Relaxed structures from a DFT study of a P vacancy near the interface of HfO2 on In-terminated InP(001)

They can include metastable forms and reference structures, such as a clean host or a free molecule. Learned potentials proposed many of the starting structures, and made any amorphous part.

A periodic cell (H2Hf40In48O91P39, charge +1), relaxed in r2SCAN:
220
Lattice="11.8136 0 0 0 11.8136 0 -0.8021 0.7051 27.9106" pbc="T T T"
In 9.136 5.588 0.171
In 5.244 9.18 0.195
O 1.375 1.503 0.257
In 11.661 8.814 0.251
H 9.659 10.449 0.325
In 8.771 0.137 0.617
In 11.51 3.05 0.624
In 2.743 0.055 1.175
P 7.143 4.493 1.51
P 1.304 4.767 1.607
P 10.058 7.447 1.674
P 3.99 7.506 1.663
P 6.924 10.479 1.707
P 4.325 1.864 1.858
P 1.082 10.247 2.055
P 10.04 1.675 2.153
In 5.605 6.023 3.025
In 8.461 8.963 3.08
In 2.661 3.325 3.187
In 11.602 6.034 3.201
In 5.609 0.134 3.295
In 8.401 3.17 3.318
In 2.649 8.777 3.449
In 11.503 11.876 3.431
P 7.036 7.481 4.615
P 1.282 1.661 4.684
P 4.152 4.678 4.73
P 9.985 4.667 4.714
P 9.948 10.35 4.717
P 7.06 1.6 4.794
P 4.084 10.47 4.754
P 1.174 7.31 4.949
In 11.239 2.838 5.889
In 5.555 3.115 6.165
In 8.463 6.071 6.213
In 5.569 8.941 6.157
In 11.51 8.973 6.199
In 8.53 11.872 6.197
In 2.661 0.17 6.253
In 2.595 5.759 6.525
P 10.002 1.578 7.684
P 4.058 1.742 7.684
P 6.99 4.614 7.693
P 4.082 7.523 7.704
P 9.97 7.561 7.661
P 7.034 10.442 7.664
P 1.118 10.519 7.671
In 2.518 3.537 8.796
In 8.502 3.124 9.087
In 2.625 9.06 9.129
In 5.577 12.025 9.056
In 5.57 6.129 9.237
In 8.546 9.063 9.203
In 11.539 12.004 9.228
In 11.289 6.327 9.388
P 1.211 1.901 10.443
P 4.116 10.581 10.537
P 7.069 1.613 10.57
P 10.002 4.562 10.588
P 3.974 4.682 10.626
P 1.154 7.635 10.693
P 7.102 7.572 10.676
P 10.086 10.459 10.699
In 2.665 0.358 11.903
In 5.494 3.104 11.925
In 5.579 9.123 12.03
In -0.212 3.249 12.101
In 8.556 6.033 12.141
In 8.538 11.931 12.074
In 2.53 6.128 12.242
In -0.345 8.985 12.365
P 10.007 1.723 13.41
P 6.953 4.529 13.422
P 1.329 10.658 13.443
P 4.096 7.743 13.535
P 4.142 1.673 13.569
P 7.034 10.517 13.586
P 9.993 7.349 13.744
P 0.942 4.787 13.771
In 2.826 3.457 14.749
In 11.36 11.913 14.704
In 8.311 2.933 14.838
In 5.608 6.163 14.798
In 8.404 8.907 15.005
In 2.954 9.453 15.045
In 5.755 12.143 15.077
O 10.21 10.202 15.155
O 3.98 5.097 15.595
In 11.007 6.019 15.804
O 7.229 1.518 15.917
O 9.482 4.345 15.888
O 7.092 7.187 15.88
O 4.466 10.649 16.014
H 2.059 8.966 16.427
O -0.409 7.949 16.742
O 2.507 3.103 16.799
O -0.183 11.85 16.759
Hf 10.725 9.881 17.047
O 0.948 5.66 17.138
O 8.623 9.063 17.149
Hf 3.127 5.137 17.437
O 5.061 1.179 17.582
O 6.994 3.643 17.692
Hf 8.924 4.105 17.797
O 2.992 7.15 17.835
O 6.818 11.261 17.776
O 9.109 2.064 17.909
O 10.255 5.773 17.933
Hf 7.189 7.415 17.872
O -0.039 2.84 17.968
Hf 4.838 10.877 17.952
Hf 7.103 1.541 18.145
Hf 3.393 2.036 18.235
Hf 0.974 7.56 18.238
O 5.826 8.825 18.261
O 0.607 9.56 18.327
O 9.758 11.146 18.312
Hf 10.926 1.1 18.388
O 4.391 3.876 18.35
O 5.462 6.327 18.364
O 2.935 11.802 18.42
Hf 0.068 4.567 18.816
O 7.839 5.617 18.951
Hf 8.108 10.199 19.02
O 2.041 4.891 19.22
Hf 4.245 7.685 19.421
O 8.503 7.997 19.394
Hf 5.979 4.58 19.455
O 3.987 9.79 19.53
O 9.924 4.163 19.621
O 0.451 11.907 19.612
Hf 1.874 10.453 19.676
O 6.301 2.602 19.841
O -0.216 6.869 19.892
O 7.73 12.287 19.888
Hf 9.512 6.346 20.025
O 2.145 8.193 19.953
O 3.084 2.491 20.153
O 10.405 1.513 20.522
O 4.159 5.615 20.521
O 6.803 9.83 20.622
O 9.503 10.146 20.603
O 5.013 12.124 20.66
O 0.319 4.066 20.802
Hf 2.328 4.317 21.172
O 0.549 9.903 21.346
Hf 10.957 11.484 21.252
Hf 6.779 1.416 21.404
O 4.852 8.009 21.38
Hf 4.978 10.233 21.426
Hf 10.254 3.308 21.492
O 6.497 5.008 21.498
O 2.84 11.102 21.488
O 9.313 5.232 21.747
Hf 0.988 7.796 21.72
Hf 3.402 1.271 21.758
O 8.249 2.753 22.052
Hf 8.215 9.904 22.117
O 1.995 2.691 22.323
Hf 5.015 6.145 22.345
O 1.837 5.989 22.369
O 5.026 2.117 22.529
O 8.214 7.981 22.5
O 6.73 11.423 22.605
O 0.445 12.277 22.609
O 9.679 11.225 22.841
O -0.467 7.722 22.948
O 2.303 8.758 22.986
O 3.925 4.538 23.104
Hf 7.862 4.623 23.169
O -0.59 3.415 23.295
Hf 1.636 10.69 23.254
O 4.626 10.201 23.409
O 2.751 0.756 23.746
Hf 0.784 2.056 23.899
O 6.52 6.07 23.871
O 4.033 6.809 24.152
O 9.084 5.958 24.321
O 8.046 9.857 24.259
O -0.052 10.032 24.296
Hf 4.636 3.008 24.415
O 6.577 3.273 24.355
Hf 2.224 5.674 24.422
Hf 8.047 7.759 24.486
O 8.98 3.438 24.585
Hf 6.257 10.897 24.607
O 10.84 0.935 24.749
O 2.14 3.599 24.709
O 0.192 5.916 24.814
O 5.997 8.481 24.765
Hf 3.738 8.822 24.775
Hf 9.886 10.804 24.808
O 5.235 0.915 24.932
Hf -0.105 8.056 24.915
O 2.456 10.379 25.115
Hf 10.439 4.68 25.159
O 1.971 7.614 25.304
O 7.971 12.033 25.299
O 9.801 8.59 25.391
Hf 7.849 2.152 25.626
Hf 5.496 6.566 25.727
Hf 3.412 12.093 25.769
O 1.425 1.252 25.87
O -0.114 3.294 26.028
O 4.997 4.626 25.977
O 4.835 10.447 26.077
O 3.721 2.383 26.394
O 7.341 6.909 26.403
Hf -0.589 1.176 26.642
Hf 1.85 3.272 26.703
O 2.269 5.229 26.692
O 4.196 7.832 26.678
O 10.7 11.059 26.756
O 9.427 2.003 27.002
O 9.752 5.05 27.112
O 0.187 8.192 27.08
O 6.761 2.25 27.32
In 1.981 7.156 27.518
O 3.118 11.544 27.727
In 5.131 3.456 27.811

A periodic cell (H2Hf40In48O91P39, charge +1), relaxed in r2SCAN:
220
Lattice="11.8136 0 0 0 11.8136 0 -0.8021 0.7051 27.9106" pbc="T T T"
In 9.146 5.581 0.168
In 11.663 8.811 0.247
In 5.247 9.179 0.197
O 1.362 1.526 0.251
H 9.643 10.452 0.3
In 8.761 0.136 0.614
In 11.506 3.049 0.654
In 2.738 0.061 1.165
P 7.146 4.493 1.508
P 1.302 4.771 1.618
P 10.058 7.448 1.672
P 3.989 7.504 1.663
P 6.921 10.479 1.712
P 4.318 1.867 1.856
P 1.079 10.252 2.049
P 10.029 1.666 2.16
In 5.606 6.023 3.024
In 8.46 8.963 3.081
In 2.659 3.325 3.193
In 11.599 6.039 3.207
In 5.602 0.136 3.296
In 8.395 3.171 3.321
In 2.647 8.78 3.445
In 11.501 11.873 3.435
P 7.034 7.482 4.615
P 1.278 1.661 4.687
P 4.153 4.678 4.731
P 9.98 4.667 4.715
P 9.946 10.347 4.72
P 7.055 1.6 4.795
P 4.08 10.472 4.755
P 1.174 7.316 4.95
In 11.235 2.839 5.89
In 5.553 3.116 6.169
In 8.46 6.071 6.215
In 5.569 8.943 6.157
In 11.508 8.974 6.203
In 8.527 11.873 6.196
In 2.658 0.169 6.256
In 2.598 5.765 6.523
P 9.999 1.578 7.685
P 4.056 1.741 7.685
P 6.988 4.614 7.696
P 4.083 7.527 7.706
P 9.966 7.561 7.662
P 7.032 10.443 7.664
P 1.115 10.52 7.675
In 2.518 3.534 8.799
In 8.5 3.125 9.089
In 2.623 9.061 9.131
In 5.575 12.025 9.058
In 5.568 6.131 9.239
In 8.543 9.064 9.204
In 11.535 12.004 9.231
In 11.286 6.327 9.389
P 1.207 1.9 10.445
P 4.114 10.581 10.539
P 7.067 1.613 10.572
P 9.999 4.562 10.59
P 3.972 4.684 10.627
P 1.151 7.635 10.693
P 7.1 7.573 10.678
P 10.083 10.458 10.701
In 2.662 0.358 11.905
In 5.491 3.104 11.925
In 5.577 9.124 12.032
In -0.215 3.251 12.103
In 8.555 6.033 12.143
In 8.536 11.93 12.075
In 2.527 6.129 12.243
In -0.346 8.985 12.366
P 10.005 1.723 13.41
P 6.95 4.53 13.422
P 1.326 10.659 13.444
P 4.093 7.744 13.536
P 4.139 1.674 13.57
P 7.031 10.518 13.588
P 9.992 7.35 13.744
P 0.94 4.788 13.772
In 11.358 11.914 14.705
In 8.309 2.934 14.837
In 2.823 3.457 14.75
In 5.607 6.164 14.798
In 8.403 8.909 15.005
In 2.952 9.454 15.046
In 5.752 12.145 15.079
O 10.208 10.203 15.155
O 3.98 5.097 15.595
In 11.007 6.021 15.803
O 7.228 1.517 15.917
O 9.48 4.345 15.885
O 7.091 7.189 15.879
O 4.464 10.649 16.015
H 2.056 8.966 16.426
O -0.408 7.951 16.741
O 2.508 3.104 16.8
O -0.182 11.85 16.759
Hf 10.726 9.882 17.047
O 0.951 5.663 17.136
O 8.622 9.064 17.149
Hf 3.13 5.139 17.438
O 5.061 1.179 17.581
O 6.994 3.644 17.692
Hf 8.924 4.105 17.794
O 2.993 7.153 17.835
O 6.818 11.261 17.776
O 9.108 2.064 17.909
O 10.256 5.773 17.928
Hf 7.189 7.416 17.871
O -0.042 2.841 17.965
Hf 4.837 10.877 17.953
Hf 7.103 1.541 18.145
Hf 3.394 2.037 18.236
Hf 0.974 7.562 18.237
O 5.825 8.825 18.262
O 0.607 9.561 18.328
O 9.757 11.147 18.311
Hf 10.926 1.1 18.388
O 4.392 3.876 18.35
O 5.462 6.327 18.36
O 2.936 11.803 18.422
Hf 0.07 4.568 18.812
O 7.84 5.619 18.948
Hf 8.109 10.2 19.02
O 2.042 4.891 19.218
Hf 4.246 7.686 19.42
O 8.502 7.998 19.395
Hf 5.98 4.58 19.453
O 3.987 9.791 19.531
O 9.925 4.166 19.617
O 0.452 11.909 19.614
Hf 1.874 10.454 19.677
O 6.3 2.602 19.84
O -0.216 6.869 19.889
O 7.73 12.288 19.888
Hf 9.513 6.347 20.023
O 2.145 8.194 19.953
O 3.084 2.491 20.154
O 10.404 1.512 20.52
O 4.161 5.619 20.518
O 6.804 9.831 20.623
O 9.504 10.149 20.603
O 5.012 12.125 20.662
O 0.319 4.066 20.797
Hf 2.328 4.316 21.171
O 0.549 9.905 21.347
Hf 10.96 11.486 21.255
Hf 6.778 1.416 21.404
O 4.853 8.01 21.38
Hf 4.979 10.233 21.427
Hf 10.253 3.308 21.487
O 6.499 5.008 21.496
O 2.84 11.102 21.491
O 9.312 5.233 21.744
Hf 0.991 7.798 21.721
Hf 3.398 1.272 21.76
O 8.248 2.753 22.049
Hf 8.217 9.905 22.118
O 1.993 2.692 22.325
Hf 5.019 6.145 22.342
O 1.838 5.989 22.369
O 5.024 2.117 22.531
O 8.218 7.981 22.5
O 6.732 11.424 22.606
O 0.445 12.279 22.614
O 9.681 11.223 22.842
O -0.466 7.72 22.946
O 2.303 8.758 22.987
O 3.929 4.54 23.098
Hf 7.864 4.621 23.168
O -0.59 3.414 23.283
Hf 1.636 10.693 23.257
O 4.63 10.199 23.411
O 2.751 0.758 23.75
Hf 0.782 2.064 23.908
O 6.524 6.069 23.869
O 4.037 6.809 24.15
O 9.09 5.955 24.321
O 8.048 9.856 24.261
O -0.05 10.029 24.298
Hf 4.633 3.007 24.414
O 6.576 3.275 24.357
Hf 2.231 5.671 24.418
Hf 8.051 7.756 24.485
O 8.982 3.436 24.582
Hf 6.259 10.898 24.608
O 10.841 0.927 24.748
O 2.167 3.593 24.707
O 0.197 5.91 24.811
O 6.001 8.478 24.767
Hf 3.741 8.82 24.774
Hf 9.889 10.801 24.809
O 5.235 0.914 24.933
Hf -0.103 8.051 24.912
O 2.459 10.377 25.117
Hf 10.444 4.674 25.158
O 1.974 7.611 25.302
O 7.972 12.035 25.298
O 9.804 8.585 25.392
Hf 7.85 2.154 25.625
Hf 5.5 6.565 25.726
Hf 3.413 12.09 25.772
O 1.433 1.238 25.885
O -0.092 3.267 25.968
O 4.992 4.627 25.977
O 4.838 10.444 26.079
O 3.725 2.381 26.401
O 7.348 6.9 26.402
Hf -0.591 1.177 26.64
Hf 1.854 3.267 26.699
O 2.261 5.226 26.695
O 4.198 7.829 26.678
O 10.698 11.059 26.759
O 9.432 2.014 26.999
O 9.771 5.039 27.115
O 0.19 8.189 27.079
O 6.762 2.251 27.32
In 1.985 7.156 27.515
O 3.122 11.542 27.732
In 5.131 3.457 27.81

A periodic cell (H2Hf40In48O91P39, charge +3), relaxed in r2SCAN:
220
Lattice="11.8136 0 0 0 11.8136 0 -0.8021 0.7051 27.9106" pbc="T T T"
In 9.117 5.622 0.134
In 11.632 8.821 0.216
In 5.25 9.201 0.161
O 1.425 1.469 0.259
In 11.523 3.079 0.487
H 9.77 10.477 0.51
In 8.823 0.175 0.619
In 2.777 0.075 1.16
P 7.159 4.497 1.468
P 1.318 4.778 1.549
P 4.004 7.533 1.642
P 10.043 7.463 1.654
P 6.946 10.506 1.668
P 4.359 1.879 1.861
P 1.069 10.295 1.994
P 10.089 1.753 2.13
In 5.689 6.07 2.91
In 8.479 9.003 3.044
In 2.635 3.315 3.11
In 11.582 6.002 3.104
In 5.644 0.154 3.268
In 8.407 3.197 3.28
In 2.658 8.883 3.336
In 11.515 0.101 3.383
P 4.253 4.642 4.593
P 7.054 7.511 4.59
P 1.298 1.688 4.684
P 9.989 4.69 4.693
P 9.955 10.398 4.693
P 4.109 10.492 4.737
P 7.075 1.629 4.789
P 1.095 7.437 4.804
In 11.18 2.801 5.813
In 3.04 6.365 5.901
In 5.651 9.019 6.131
In 5.615 3.168 6.173
In 8.484 6.106 6.18
In 11.481 9.036 6.203
In 8.555 11.913 6.185
In 2.639 11.96 6.216
P 4.13 1.677 7.633
P 10.034 1.588 7.698
P 7.052 4.621 7.688
P 4.167 7.601 7.743
P 9.968 7.585 7.659
P 1.133 10.515 7.676
P 7.091 10.463 7.669
In 8.519 3.105 9.11
In 5.629 11.974 9.086
In 5.626 6.087 9.213
In 8.534 9.049 9.225
In 2.603 9.071 9.166
In 11.493 11.92 9.224
In 2.928 2.878 9.455
In 11.171 6.427 9.502
P 7.078 1.607 10.591
P 9.998 4.549 10.616
P 4.128 10.56 10.559
P 1.108 1.698 10.658
P 4.037 4.716 10.708
P 7.091 7.548 10.69
P 1.158 7.626 10.721
P 10.067 10.422 10.739
In 5.56 3.082 12.025
In 5.587 9.104 12.069
In 8.525 11.908 12.114
In 2.685 12.024 12.065
In -0.245 3.276 12.192
In 8.544 6.019 12.18
In 2.496 6.137 12.324
In 11.455 8.963 12.427
P 9.992 1.709 13.431
P 6.976 4.527 13.492
P 4.156 1.647 13.606
P 4.105 7.721 13.566
P 7.014 10.513 13.62
P 1.312 10.57 13.555
P 0.943 4.781 13.822
P 9.979 7.332 13.771
In 11.347 11.913 14.732
In 2.825 3.427 14.776
In 8.333 2.92 14.896
In 5.604 6.145 14.859
In 8.395 8.907 15.032
In 2.967 9.384 15.131
O 10.198 10.199 15.158
In 5.747 12.131 15.162
O 3.959 5.081 15.599
O 7.251 1.498 15.934
O 9.487 4.35 15.916
In 10.971 6.03 15.858
O 7.096 7.185 15.896
O 4.461 10.613 16.043
H 2.061 8.914 16.502
O -0.42 7.956 16.746
O 2.483 3.084 16.811
O -0.185 11.855 16.771
Hf 10.719 9.889 17.062
O 0.924 5.662 17.151
O 8.621 9.065 17.163
O 5.059 1.17 17.54
Hf 3.103 5.125 17.451
O 6.988 3.646 17.692
Hf 8.915 4.109 17.829
O 2.986 7.131 17.845
O 6.812 11.259 17.777
O 9.097 2.068 17.92
Hf 7.182 7.41 17.896
O -0.078 2.866 17.966
O 10.23 5.788 17.962
Hf 4.836 10.865 17.984
Hf 7.101 1.539 18.155
Hf 3.398 2.025 18.233
Hf 0.967 7.563 18.246
O 4.383 3.873 18.343
O 5.815 8.82 18.27
O 0.589 9.561 18.335
O 9.752 11.157 18.318
Hf 10.92 1.115 18.399
O 5.458 6.322 18.368
O 2.938 11.796 18.425
Hf 0.049 4.577 18.842
O 7.825 5.613 18.984
Hf 8.105 10.201 19.02
O 2.026 4.883 19.226
Hf 4.236 7.676 19.428
O 8.488 7.997 19.407
Hf 5.965 4.575 19.464
O 3.974 9.779 19.54
O 0.447 11.915 19.61
O 9.91 4.17 19.65
Hf 1.864 10.455 19.677
O 6.291 2.595 19.837
O -0.225 6.868 19.905
O 7.732 12.283 19.889
O 2.134 8.19 19.95
O 3.085 2.492 20.146
Hf 9.495 6.356 20.058
O 10.4 1.521 20.525
O 4.149 5.611 20.522
O 6.796 9.829 20.617
O 9.503 10.131 20.599
O 5.01 12.115 20.632
O 0.309 4.062 20.823
Hf 2.321 4.317 21.176
Hf 10.943 11.481 21.238
O 0.54 9.903 21.339
Hf 6.78 1.412 21.403
O 4.846 8.006 21.386
Hf 4.971 10.231 21.423
Hf 10.245 3.308 21.513
O 6.479 5 21.508
O 2.832 11.106 21.479
Hf 3.404 1.268 21.739
Hf 0.968 7.797 21.712
O 9.307 5.228 21.775
O 8.241 2.751 22.055
Hf 8.209 9.899 22.106
O 2 2.684 22.314
Hf 4.999 6.147 22.348
O 1.827 5.996 22.36
O 5.026 2.113 22.516
O 8.212 7.975 22.489
O 6.716 11.419 22.596
O 0.435 12.269 22.591
O 9.661 11.246 22.827
O -0.486 7.731 22.943
O 2.296 8.761 22.975
O 3.901 4.533 23.117
Hf 7.841 4.625 23.17
Hf 1.628 10.687 23.24
O -0.598 3.427 23.338
O 4.597 10.23 23.401
O 2.743 0.762 23.734
Hf 0.787 2.03 23.863
O 6.503 6.079 23.871
O 4.018 6.816 24.147
O 8.042 9.861 24.241
O 6.568 3.272 24.346
O 9.059 5.969 24.328
O -0.068 10.046 24.281
Hf 4.642 3.007 24.396
Hf 2.197 5.69 24.409
Hf 8.032 7.77 24.479
O 8.961 3.438 24.589
Hf 6.25 10.89 24.592
O 10.827 0.968 24.749
O 2.022 3.632 24.705
O 5.975 8.508 24.735
Hf 3.723 8.836 24.75
O 0.176 5.94 24.809
Hf 9.871 10.82 24.791
O 5.232 0.925 24.927
Hf -0.125 8.073 24.908
Hf 10.427 4.695 25.118
O 2.438 10.392 25.11
O 1.955 7.634 25.285
O 7.96 12.022 25.307
O 9.787 8.606 25.398
Hf 7.832 2.145 25.618
Hf 5.473 6.577 25.712
Hf 3.407 12.106 25.742
O 1.39 1.301 25.829
O 5.007 4.635 25.974
O 4.822 10.461 26.059
O -0.205 3.392 26.224
O 3.699 2.404 26.364
O 7.304 6.967 26.395
Hf -0.589 1.175 26.642
Hf 1.829 3.302 26.69
O 2.291 5.251 26.684
O 4.176 7.854 26.669
O 10.685 11.068 26.739
O 9.402 1.969 27.009
O 9.699 5.104 27.076
O 0.189 8.207 27.078
O 6.761 2.259 27.322
In 2.002 7.193 27.476
O 3.124 11.564 27.705
In 5.121 3.454 27.776

A periodic cell (H2Hf40In48O91P39, charge +2, net moment 1 μB), relaxed in r2SCAN:
220
Lattice="11.8136 0 0 0 11.8136 0 -0.8021 0.7051 27.9106" pbc="T T T"
In 5.252 9.156 0.137
In 9.123 5.637 0.164
H 8.893 10.485 0.218
O 1.447 1.466 0.271
In 11.751 8.818 0.285
In 11.615 3.173 0.53
In 8.816 0.417 0.599
In 2.811 0.076 1.179
P 7.258 4.47 1.566
P 1.393 4.82 1.617
P 4.055 7.512 1.661
P 10.108 7.468 1.673
P 6.998 10.387 1.718
P 4.392 1.886 1.865
P 10.192 1.774 2.135
P 1.107 10.326 2.059
In 5.745 6.049 2.966
In 2.669 3.296 3.193
In 11.614 6.004 3.205
In 8.585 8.948 3.153
In 5.747 0.233 3.293
In 8.61 3.241 3.439
In 2.725 8.883 3.363
In 11.582 0.165 3.507
P 4.297 4.639 4.628
P 7.12 7.474 4.631
P 10.014 10.418 4.733
P 4.225 10.49 4.697
P 1.324 1.738 4.762
P 7.171 1.662 4.82
P 1.164 7.473 4.826
P 10.238 4.619 4.893
In 3.007 6.279 5.999
In 2.76 0.186 6.181
In 8.66 0.157 6.242
In 5.632 3.137 6.225
In 8.592 6.057 6.195
In 5.726 9.018 6.158
In 11.548 9.055 6.254
In 0.039 3.211 6.495
P 10.141 1.648 7.691
P 4.092 1.74 7.678
P 7.09 4.622 7.694
P 4.203 7.619 7.73
P 10.017 7.586 7.667
P 7.131 10.509 7.676
P 1.192 10.58 7.664
In 2.304 3.287 8.806
In 8.565 3.078 9.1
In 2.615 9.081 9.141
In 5.597 12.021 9.069
In 5.584 6.043 9.221
In 8.548 9.034 9.219
In 11.505 11.967 9.257
In 11.289 6.287 9.384
P 3.875 4.614 10.499
P 4.14 10.561 10.542
P 7.078 1.612 10.575
P 1.173 1.764 10.572
P 10.007 4.547 10.615
P 7.085 7.527 10.66
P 1.157 7.613 10.669
P 10.078 10.413 10.725
In 5.439 3.092 11.87
In 5.585 9.085 12.03
In 2.681 12.082 11.973
In -0.224 3.229 12.141
In 8.538 6.003 12.146
In 8.534 11.914 12.08
In 2.533 6.09 12.199
In -0.348 8.936 12.373
P 9.986 1.707 13.432
P 6.907 4.502 13.393
P 4.087 7.705 13.517
P 1.313 10.59 13.484
P 4.145 1.661 13.566
P 7.027 10.491 13.581
P 0.95 4.786 13.766
P 9.972 7.318 13.75
In 2.819 3.439 14.741
In 11.345 11.888 14.705
In 8.275 2.925 14.833
In 5.595 6.136 14.796
In 8.389 8.886 15.006
In 2.949 9.394 15.06
In 5.748 12.121 15.064
O 10.189 10.182 15.158
O 3.966 5.08 15.603
In 10.98 6.004 15.81
O 7.207 1.502 15.92
O 9.446 4.337 15.89
O 7.074 7.163 15.884
O 4.452 10.63 16.001
H 2.092 8.918 16.47
O -0.432 7.933 16.746
O 2.482 3.082 16.791
O -0.207 11.837 16.763
Hf 10.701 9.866 17.05
O 0.916 5.642 17.144
O 8.599 9.049 17.152
Hf 3.091 5.112 17.43
O 5.038 1.162 17.583
O 6.967 3.63 17.692
Hf 8.898 4.089 17.8
O 2.969 7.119 17.848
O 6.796 11.245 17.776
O 9.085 2.05 17.913
O 10.231 5.758 17.947
Hf 7.165 7.4 17.872
Hf 4.815 10.86 17.938
O -0.063 2.828 17.974
Hf 7.079 1.525 18.137
Hf 3.367 2.018 18.227
Hf 0.951 7.548 18.239
O 4.362 3.864 18.35
O 5.796 8.811 18.253
O 0.582 9.547 18.33
O 9.735 11.132 18.317
Hf 10.903 1.086 18.384
O 5.444 6.318 18.382
O 2.91 11.785 18.414
Hf 0.039 4.551 18.825
O 7.817 5.601 18.953
Hf 8.086 10.185 19.015
O 2.01 4.868 19.223
Hf 5.953 4.563 19.449
Hf 4.222 7.676 19.416
O 8.48 7.983 19.396
O 3.968 9.781 19.529
O 9.896 4.142 19.632
O 0.425 11.896 19.615
Hf 1.851 10.444 19.671
O 6.281 2.588 19.84
O -0.237 6.865 19.903
O 7.712 12.273 19.886
Hf 9.488 6.335 20.021
O 2.123 8.188 19.954
O 3.056 2.476 20.147
O 10.382 1.505 20.537
O 4.124 5.589 20.536
O 6.788 9.811 20.623
O 9.486 10.13 20.603
O 4.996 12.114 20.659
O 0.29 4.056 20.821
Hf 2.303 4.308 21.169
Hf 10.931 11.468 21.245
Hf 6.766 1.404 21.394
O 4.829 7.994 21.381
O 0.526 9.892 21.353
Hf 4.962 10.224 21.412
Hf 10.235 3.296 21.503
O 6.471 5.005 21.5
O 2.813 11.097 21.483
Hf 3.384 1.258 21.741
Hf 0.956 7.791 21.711
O 9.298 5.224 21.755
O 8.226 2.748 22.061
Hf 8.206 9.889 22.116
O 1.982 2.678 22.323
Hf 4.984 6.141 22.34
O 1.807 5.987 22.365
O 5.001 2.109 22.524
O 8.204 7.969 22.503
O 6.72 11.408 22.595
O 0.425 12.256 22.605
O 9.675 11.202 22.856
O -0.483 7.74 22.963
O 2.289 8.756 22.981
O 3.881 4.532 23.135
Hf 7.835 4.631 23.15
O -0.627 3.395 23.349
Hf 1.619 10.678 23.254
O 4.594 10.225 23.395
O 2.74 0.758 23.748
Hf 0.772 2.015 23.876
O 6.499 6.081 23.87
O 4.012 6.808 24.145
O 6.528 3.3 24.316
O 9.058 5.958 24.324
O 8.039 9.845 24.263
O -0.063 10.048 24.348
Hf 4.607 3.002 24.389
Hf 2.186 5.679 24.411
Hf 8.034 7.758 24.488
O 8.925 3.435 24.604
Hf 6.251 10.879 24.583
O 1.996 3.617 24.711
O 5.97 8.504 24.735
Hf 3.719 8.826 24.738
O 10.835 0.928 24.791
O 0.16 5.92 24.824
Hf 9.86 10.803 24.832
O 5.252 0.932 24.941
Hf -0.124 8.059 24.924
Hf 10.406 4.681 25.138
O 2.449 10.386 25.118
O 7.951 12.033 25.245
O 1.955 7.611 25.287
O 9.788 8.589 25.412
Hf 7.753 2.142 25.564
Hf 5.477 6.576 25.707
O 1.374 1.282 25.85
Hf 3.415 12.103 25.755
O 5.002 4.646 26.002
O 4.833 10.463 26.058
O -0.231 3.374 26.255
O 3.691 2.4 26.358
O 7.303 6.956 26.408
Hf -0.621 1.187 26.682
Hf 1.83 3.277 26.697
O 2.29 5.231 26.687
O 4.176 7.857 26.664
O 10.535 11.097 26.867
O 9.335 1.951 26.968
O 9.72 5.126 27.096
O 0.236 8.217 27.088
O 6.709 2.303 27.302
In 2.027 7.165 27.501
O 3.153 11.554 27.718
In 5.104 3.525 27.82
